Calculated properties

Task: estimate the PET-OMat-S (machine-learned potential) result for PdIrTi4 in P4/mmm.
Answer: E_f -0.58 eV atom⁻¹

Q: What does LDA give for Rb2Cs2OIBr in I4mm (remark: doubtful: it includes the strain energy of another functional's geometry)?
A: The E_f is -1.64 eV atom⁻¹.

Task: estimate the PBEsol result for CdZn3S3Se in R3m.
Answer: E_f -0.73 eV atom⁻¹

Task: estimate the HSE06 result for AlYMgGe2 in P3m1.
Answer: E_f -0.57 eV atom⁻¹

Task: estimate the MACE-MPA-0+D3(BJ) (machine-learned potential) result for TaLi7O6 in R3.
Answer: E_f -2.40 eV atom⁻¹

Task: estimate the r2SCAN result for NaGeN in P63mc.
Answer: E_f -0.27 eV atom⁻¹

Task: estimate the LDA result for GaAl4BAs6 in Cm (remark: doubtful: it includes the strain energy of another functional's geometry).
Answer: E_f -0.29 eV atom⁻¹

Task: estimate the rVV10 result for ZrSSe in C2/m.
Answer: E_f -1.49 eV atom⁻¹

Q: What does LDA give for Zn7HgS4Se4 in P3m1 (remark: doubtful: it includes the strain energy of another functional's geometry)?
A: The E_f is -0.67 eV atom⁻¹.

Task: estimate the PET-MAD-S 1.6 (machine-learned potential) result for W2Nb2CN in P3m1.
Answer: E_f -0.38 eV atom⁻¹

Task: estimate the HSE06 result for Ni2NbSi3 in P-4m2.
Answer: E_f -0.36 eV atom⁻¹

Q: What does r²SCAN-L give for InCdAsS in R3m?
A: The E_f is -0.55 eV atom⁻¹.

Task: estimate the r2SCAN result for La3Te2S in P-3m1.
Answer: E_f -2.02 eV atom⁻¹

Task: estimate the PBEsol result for TiRuIrIn in F-43m.
Answer: E_f -0.52 eV atom⁻¹

Q: What does LDA give for Ga6P4AsSb in P3m1 (remark: doubtful: it includes the strain energy of another functional's geometry)?
A: The E_f is -0.28 eV atom⁻¹.

Q: What does r2SCAN give for Ag2BeSiTe4 in I-42m?
A: The E_f is -0.14 eV atom⁻¹.